Vacancy-assisted silver migration in nickel monoaluminide (Pm-3m) (on Al's site, paired with a vacancy of Al) was studied in r2SCAN (remark: not checked against measurements; activation energies built on it missed their lab check), where its 3D migration barrier equals 2.31 eV and its highest saddle-point energy for solute jumps, relative to the most stable solute–vacancy pair equals 2.31 eV.
H2O adsorbed on a full inhibitor layer of butanethiol (bound by BuSH + OH* → C4H9S* + H2O; 3.1 per nm²) on amorphous Ta2O5 with 4.7 OH/nm² (1.27 nm² cell) was studied in r2SCAN+rVV10 (remark: one patch of a glass that a learned potential made; the slab has a lower form), where its nearest-neighbor distance from the molecule's O to surface Ta equals 2.23 Å, its nearest-neighbor distance from the molecule's H to surface S equals 2.14 Å, its maximum O-H bond elongation upon adsorption equals 5 % and its Q_Bader(adsorbate) equals -0.01 e.
The initial uptake of MoOCl4 after the inhibitor 3-hexyne (100 Pa; a full layer wherever it stays) on clean W(110) vs. amorphous SiO2 with 4.1 OH/nm² (precursor at 10 Pa) was studied in transition-state theory on r2SCAN+rVV10 (no better than guessing on published processes) (remark: this method missed its lab check on sticking probabilities; first steps on ideal surfaces, not a film's selectivity; one patch of a glass that a learned potential made; the limits are for a further step that takes 1 s or no time; the slab has a lower form; this approach missed its lab check on selectivity; uptake on W(110) is rough), where its lower estimate of log10 of the relative uptake rate, W(110) vs. SiO2, at T = 250 °C equals -2.9, its lower estimate of log10 of the relative uptake rate, W(110) vs. SiO2, at T = 400 °C equals -5.5, its lower estimate of log10 of the relative uptake rate, W(110) vs. SiO2, at T = 550 °C equals -6.9, its upper limit of log10 of the uptake rate on W(110) over that on SiO2 at 250 °C equals 1.2, its upper limit of log10 of the uptake rate on W(110) over that on SiO2 at 400 °C equals -0.5 and its upper limit of log10 of the uptake rate on W(110) over that on SiO2 at 550 °C equals -0.4.
cyclo[CH(CH2CH3)CH2CH2CH2CH2CH2]* → cyclo[C(CH2CH3)CH2CH2CH2CH2CH2]* + H* on Mo(111) was studied in rev-vdW-DF2, where its C-H bond length in the transition state (breaking bond) equals 1.55 Å, its magnitude of the imaginary frequency at the transition state in the rigid-slab approximation equals 842 cm-1, its Bader charge on the adsorbate in the transition state (net) equals -0.36 e and its ZPVE correction to the forward barrier height equals -0.18 eV.
Within PBEsol, C14 Laves phase CsNa2 (r2SCAN structure) is found to have a (ρ₀λ)_a, constant mean free path of 34.3 ×10⁻¹⁶ Ω m², a ρλ along the c axis at constant λ of 38.1 ×10⁻¹⁶ Ω m² and a ratio λ/⟨σ⟩ of mean free path to direction-averaged conductivity (constant λ) of 35.5 ×10⁻¹⁶ Ω m².
gaseous Hf(OMe)4(NCMe)⁻ (doublet, anion of: (acetonitrile)tetramethoxohafnium) was studied in ωB97X-D3(BJ), where its Hirshfeld spin population on the acetonitrile ligand equals 0.91.
Al substituting for Hf at the 180° domain wall on (010) in ferroelectric orthorhombic (Pca2_1) HfO2 (with the tetragonal pattern reversed and the polar layers in register, which is locally Pbca, charge -1, defect at (0, 0, 0) of the non-polar parent's cell, one defect per 53 Å² of wall, wall moving with oxygen crossing the cation plane) was studied in LDA on r2SCAN+rVV10 geometries (remark: not checked against measurements; uncorrected for its images' field, which can attract the wall), where its ΔE‡ of the domain-wall step through the defect, easier direction equals 0.681 eV, its Eb (wall step through the defect, harder direction) equals 0.861 eV, its ΔE_barrier for the DW to pass the defect, overall, easier direction equals 1.027 eV and its overall DW propagation barrier across the defect site (harder direction) equals 1.032 eV.
Within rev-vdW-DF2, AlH(N(CH3)2)2* on Al/Sc-terminated Al3Sc(111) (remark: this method missed its lab check on binding energies) is found to have a Gibbs free energy change on adsorption (harmonic) at 200 °C and 10 Pa of -0.69 eV, a Gibbs free energy change on adsorption (harmonic) at 300 °C and 10 Pa of -0.40 eV and a Gibbs free energy change on adsorption (harmonic) at 400 °C and 10 Pa of -0.12 eV.
Within RPBE//rev-vdW-DF2, splitting of chemisorbed SiHF into adsorbed SiF and a hydrogen adatom on Si-terminated Mo3Si(110) (remark: not checked against measurements) is found to have a reaction energy for separately adsorbed reactants and products of 0.31 eV.
Within LDA, wurtzite GaN with Sc on 41.7% of the cation sites ((0001) film at -2% biaxial strain, one quasi-random Ga28Sc20N48 cell, uniform polarization reversal through the layered hexagonal structure) is found to have a half the switched polarization along c of 124.6 μC/cm2.
An O atom (in ClHHfO; bonded to H and Hf) of the adsorbed product of the step (O)2HfCl2* + H2O → (O)2HfCl(OH)* + HCl (earlier: HfCl4 binds at O-H and loses Cl as HCl, then the grafted group loses Cl as HCl to another O-H) on amorphous SiO2 with 4.1 OH per nm² (coverage 0.69 per nm²) was studied in HSE06 ΔSCF on r2SCAN+rVV10 geometries (remark: its lab check passed, but had no case like this; one small patch, and a learned potential made the glass; the surface is metastable, as it has a lower form; the product may have lower forms), where its O 1s core-level binding energy (CLBE, from the surface's pre-adsorption vacuum level, aligned to one measured peak) equals 537.92 eV and its O 1s CLS relative to the substrate component equals -0.25 eV.
Within r2SCAN+rVV10, a surface W atom (bonded to 10 W, and to B and 2 Cl of the adsorbate; 0.2 Å above the adsorbate-free surface's top heavy atom) beside reacted BCl3 (split into BCl (on W) and 2 × Cl (on W)) on bare W(110) slab (coverage 0.88 per nm²) (remark: other products may be lower) is found to have a minimum W–W bond length of 2.72 Å, a largest bond length d(W–W) of 3.29 Å, a W–B bond length to the adsorbate of 2.54 Å and a W–Cl bond length to the adsorbate of 2.61 Å.
gaseous RhH(PF3)3⁻ (doublet, anion of: hydridotris(trifluorophosphine)rhodium) was studied in ωB97X-D3(BJ), where its vibrational zero-point energy equals 1.007 eV.
Within RPBE//rev-vdW-DF2, Ru(EtCp)2 adsorbed on Al-terminated RuAl(100) precovered with 4.3 C2H5 per nm² (1.61 nm² cell) (remark: the same calculation in rev-vdW-DF2 missed its lab check on clean surfaces) is found to have an adsorption energy ΔE_ads (exothermic negative) of 1.55 eV and a change in E_ads with respect to the pristine surface (positive = less strongly bound) of 1.26 eV.
Within r2SCAN with HSE06 band edges, a substitutional copper impurity at the magnesium site in magnesium oxide (Fm-3m) (with the pure elements as reservoirs) (remark: not checked against measurements) is found to have an energy of defect formation with the Fermi level at the gap centre of 4.95 eV and an equilibrium charge state for a mid-gap Fermi level of 0.00 e.
the reaction Co(tmeda)Cl2* → Co(CH3N(CH2)CH2CH2N(CH3)CH3)Cl2* + H* on Al/Co-terminated CoAl(110) (tmeda: tetramethylethylenediamine) was studied in harmonic transition-state theory on r2SCAN+rVV10//rev-vdW-DF2 (remark: the same calculation in rev-vdW-DF2 missed its lab check on barriers; the energy of spin polarization is rev-vdW-DF2's; may be off by tenths of an eV, from the treatment of spin; may be too high, as its change with spin is borrowed; the slab's lower magnetic state isn't used), where its log10 of the forward rate coefficient in s⁻¹ at 200 °C equals 8.3, its log10 of the forward rate coefficient in s⁻¹ at 300 °C equals 8.9, its log10 of the forward rate coefficient in s⁻¹ at 400 °C equals 9.2 and its 300 °C reverse rate constant per site at unit coverages, log10(k/s⁻¹) equals 0.7.
Within r2SCAN+rVV10, layered hexagonal phase of AlN with a lutetium cation fraction of 8.33%, constrained to stay flat (clamped to the wurtzite phase's (0001) plane at -2% biaxial strain, one quasi-random Al44Lu4N48 cell) (remark: not checked against measurements) is found to have a cell parameter a of 3.093 Å and a unit-cell dimension along the c axis of 4.604 Å.
Within harmonic transition-state theory on optB88-vdW//rev-vdW-DF2, the reaction CH2C* → CHC* + H* on N/Ti-terminated TiN(100) (remark: the same calculation in rev-vdW-DF2 missed its lab check on barriers) is found to have a log10 of the forward rate coefficient in s⁻¹ at 200 °C of 0.2, a log10 of the forward rate coefficient in s⁻¹ at 300 °C of 2.7, a log10 of the forward rate coefficient in s⁻¹ at 400 °C of 4.4 and a 300 °C reverse rate constant per site at unit coverages, log10(k/s⁻¹) of 6.6.
Within detailed balance with unit sticking on r2SCAN+rVV10//rev-vdW-DF2, C2H6(ads) on Rh(111) (remark: the same calculation in rev-vdW-DF2 missed its lab check on binding energies; the slab's lower magnetic state isn't used) is found to have a log10 of the rate constant for desorption in s⁻¹ at 200 °C of 10.1, a log10 of the rate constant for desorption in s⁻¹ at 300 °C of 10.7 and a log10 of the rate constant for desorption in s⁻¹ at 400 °C of 11.1.
polar orthorhombic (Pca21) ZrO2 with Al on 6.25% of the cation sites and compensating vacancies on 1.56% of the O sites (clamped to the polar phase's (111) plane at 0% biaxial strain, in its own lowest orientation, one quasi-random Zr30Al2O63 cell) was studied in r2SCAN+rVV10, where its effective coordination number of Al equals 4.9, its average bond distance of Al to its bonded neighbors equals 1.891 Å, its effective coordination number of Zr equals 6.5, its average bond distance of Zr to its bonded neighbors equals 2.136 Å, its effective coordination number of O equals 3.2 and its average bond distance of O to its bonded neighbors equals 2.117 Å.
Pt adatom on free-standing 1L 1H-MoSe2 with one top-face Se atom exchanged for O was studied in RPBE on r2SCAN+rVV10 geometries (remark: the same calculation in r2SCAN+rVV10 missed its lab check), where its E_sheet + E_free atom − E_sheet+atom at the most stable site equals 2.08 eV, its energy at the top of the pass-through barrier, relative to the atom far from the sheet equals 0.61 eV, its energy of the lowest-energy site referenced to the adatom on the pristine sheet equals -0.04 eV and its transition-state energy for passing through the sheet, relative to an adatom on the pristine sheet equals 2.65 eV.
Within ωB97M-V/SMD//B3LYP-D4, aqueous Ge-O scission with F⁻ as the etching species (GeF3-OGe(OH)3 cluster for GeO2) (3 further explicit waters, etchant at 1 mol/L, an alternative to the lowest path found, associative path) (remark: this method missed its lab check; rough, as a constrained structure stands in for a saddle) is found to have a Gibbs energy of activation at 25 °C taken as the largest increase from the reactants or any preceding minimum of 36.5 kJ mol⁻¹.
the gas-phase dissociative electron attachment e⁻ + SnBrI2 → SnBrI + I⁻ was studied in B2GP-PLYP-D3(BJ)//ωB97X-D3(BJ) (remark: not checked against measurements), where its thermochemical threshold at 0 K equals -1.96 eV.
Ir/Ir(111), single adatom at an A-type step with alternating Ir and Si edge atoms was studied in PBEsol (remark: the same calculation in r2SCAN+rVV10 missed its lab check on barriers; the added element's arrangement is assumed), where its migration barrier along the step bottom, by hopping equals 1.320 eV, its activation energy for hopping down over the step edge, starting at the upper edge equals 0.181 eV and its step-edge exchange barrier for downward transport, referenced to the adatom at the upper edge equals 0.039 eV.